HSE06 (relaxed in HSE06) run on interstitial N2 in a-InGaZnO4 (cooling rate 3 K/ps), mean over sites beside voids (remark: a learned potential made the glass; not checked against measurements; a lower hop is often missed; one hop doesn't show how mobile it is) finished: lowest activation barrier ΔE‡ for single-step N2 migration (charge 0) = 1.71 eV
HSE06 hybrid DFT run on V_O defect in amorphous In-Ga oxide, In/Ga = 2/1, O site with 3 In + 1 Ga neighbours, averaged over 4 sites (remark: a learned potential made the glass; not checked against measurements) finished: lowest one-hop vacancy diffusion barrier, q = +2 = 0.49 eV
r2SCAN meta-GGA run on interstitial chlorine in amorphous indium gallium oxide (In:Ga = 1:1), avg. over sites (remark: a learned potential made the glass; not checked against measurements; a lower hop is often missed; one hop doesn't show how mobile it is) finished: minimum single-hop activation energy for Cl migration, q = -1 = 1.35 eV
HSE06 hybrid DFT run on F interstitial in amorphous In-Ga-Zn-O (In:Ga:Zn = 5:1:3), avg. over sites (remark: a learned potential made the glass; not checked against measurements; a lower hop is often missed; one hop doesn't show how mobile it is) finished: minimum single-hop activation energy for F migration, q = -1 = 0.96 eV
DD-PBE0 run on O-vacancy defect in a-In-Sn-Zn-O of metal composition In:Sn:Zn = 1:1:1 (atomic), avg. over sites (remark: a learned potential made the glass; not checked against measurements) finished: lowest one-hop vacancy diffusion barrier, q = +2 = 0.60 eV
HISS run on H interstitial in amorphous In-Ga-Sn-O (In:Ga:Sn = 1:1:1), avg. over sites (remark: a learned potential made the glass; not checked against measurements) finished: lowest one-hop O–O proton transfer barrier, q = +1 = 0.92 eV
HSE06 hybrid DFT run on an O vacancy holding one H in amorphous Ga-Sn-Zn oxide (Ga:Sn:Zn = 1:2:4), mean over sites (remark: a learned potential made the glass; not checked against measurements) finished: ΔE‡ of the lowest-barrier hop from H on metal to hydroxyl, defect charge +1 = 1.41 eV, Ea,min of a single metal-to-metal H hop, q = +1 = 1.55 eV
HSE06 hybrid DFT run on H interstitial in amorphous Al-Sn-Zn-O (Al:Sn:Zn = 1:2:4), avg. over sites (remark: a learned potential made the glass; not checked against measurements; in r2SCAN it would probably ionise first at some sites) finished: Ea,min of a single metal-to-metal H hop, q = -1 = 0.73 eV
HSE06 hybrid DFT run on Cl interstitial in amorphous In-Ga-Zn-O (In:Ga:Zn = 3:2:1), avg. over sites (remark: a learned potential made the glass; not checked against measurements; a lower hop is often missed; one hop doesn't show how mobile it is) finished: minimum single-hop activation energy for Cl migration, q = -1 = 1.32 eV